r²SCAN+rVV10 run on α-cristobalite SiO2(101) with 4.9 single silanols per nm², band of the O-H stretch of weakly hydrogen-bonded OH bonded to Si (the lower in wavenumber of 2 such; 4 modes per cell) at the reacting site after the step O-SiMe3* + BCl3 → O-BCl2* + SiMe3Cl (earlier: SiMe3(NMe2) binds at O-H and loses NMe2 as HNMe2), 1.6 nm² cell (remark: such values missed their lab check in r2SCAN+rVV10; the product may have lower forms) finished: harmonic vibrational frequency of the band's lowest mode = 3733 cm⁻¹, highest harmonic frequency in the band = 3767 cm⁻¹
r²SCAN+rVV10 run on clean (110) surface of molybdenum, band of the umbrella of CH3 bonded to two Mo and Pt (mixed with the umbrella of CH3 bonded to Pt; 2 modes per cell) at the reacting site after the step Pt(MeCp)Me3 → Pt(MeCp)Me2* + Me*, 1.1 nm² surface cell (remark: such values missed their lab check in r2SCAN+rVV10; other bonds also changed, which the equation doesn't show; the product may have lower forms) finished: harmonic vibrational frequency of the band's lowest mode = 1176 cm⁻¹, highest harmonic frequency in the band = 1188 cm⁻¹
r²SCAN+rVV10 run on clean (0001) surface of ruthenium, band of the C-C stretch of CH bonded to two C and Ru (mixed with the bend of CH bonded to two C and Ru; the highest in wavenumber of 4 such; 4 modes per cell) at the reacting site after the step RuCp2 → C10H9Ru* + H* (RuCp2 dissociates at a C-H bond of a ring), 1.0 nm² surface cell (remark: such values missed their lab check in r2SCAN+rVV10; the product may have lower forms) finished: harmonic vibrational frequency of the band's lowest mode = 1374 cm⁻¹, highest harmonic frequency in the band = 1411 cm⁻¹
r²SCAN+rVV10 run on H/Si(100)-(2×1) at 1 ML coverage (one H on each dimerized Si), band of the N-C stretch of CH2 bonded to C and N (mixed with the N-C stretch of CH3 bonded to N; the higher in wavenumber of 2 such; 3 modes per cell) at the reacting site after the step Si-H* + Hf(NEtMe)4 → Si-Hf(NEtMe)3* + HNEtMe, 1.2 nm² surface cell (remark: the product may have lower forms) finished: harmonic vibrational frequency of the band's lowest mode = 1175 cm⁻¹, highest harmonic frequency in the band = 1194 cm⁻¹
r²SCAN+rVV10 run on β-Si3N4(0001) with 6.0 NH2 and 6.0 NH per nm², band of the antisymmetric C-H stretch of CH3 bonded to N (the lower in wavenumber of 2 such; 2 modes per cell) at the reacting site after the step N-H* + Mo(NtBu)2(NMe2)2 → N-Mo(NtBu)2(NMe2)* + HNMe2, 1.5 nm² cell (remark: such values missed their lab check in r2SCAN+rVV10; the product may have lower forms) finished: harmonic vibrational frequency of the band's lowest mode = 2981 cm⁻¹, highest harmonic frequency in the band = 3005 cm⁻¹
r²SCAN+rVV10 run on H/Ge(100)-(2×1) at 1 ML coverage (one H on each dimerized Ge), band of the symmetric N-C stretch of CH3 bonded to N (3 modes per cell) at the reacting site after the step Ge-H* + Hf(NMe2)4 → Ge-Hf(NMe2)3* + HNMe2, 1.3 nm² surface cell (remark: the product may have lower forms) finished: harmonic vibrational frequency of the band's lowest mode = 953 cm⁻¹, highest harmonic frequency in the band = 972 cm⁻¹, harmonic vibrational frequency for an electric field normal to the surface = 965 cm⁻¹, harmonic vibrational wavenumber for polarisation in the surface plane = 958 cm⁻¹
r²SCAN+rVV10 run on H-terminated 4H-SiC(0001) (one H per surface Si atom), band of the symmetric C-H stretch of CH3 bonded to N (6 modes per cell) at the reacting site after the step Si-H* + Hf(NMe2)4 → Si-Hf(NMe2)3* + HNMe2, 1.0 nm² surface cell (remark: the product may have lower forms) finished: harmonic vibrational frequency of the band's lowest mode = 2938 cm⁻¹, highest harmonic frequency in the band = 2946 cm⁻¹, harmonic vibrational frequency for an electric field normal to the surface = 2946 cm⁻¹, harmonic vibrational wavenumber for polarisation in the surface plane = 2940 cm⁻¹
r²SCAN+rVV10 run on hydroxylated α-Al2O3(0001) surface with 15.3 bridging OH groups per nm², band of the antisymmetric deformation of CH3 bonded to C (2 modes per cell) at the reacting site after the step O-H* + Ru(EtCp)2 → O-Ru(EtCp)* + EtCpH, 1.4 nm² surface cell (remark: such values missed their lab check in r2SCAN+rVV10; the product may have lower forms) finished: harmonic vibrational frequency of the band's lowest mode = 1493 cm⁻¹, highest harmonic frequency in the band = 1502 cm⁻¹, harmonic vibrational frequency for an electric field normal to the surface = 1493 cm⁻¹, harmonic vibrational wavenumber for polarisation in the surface plane = 1502 cm⁻¹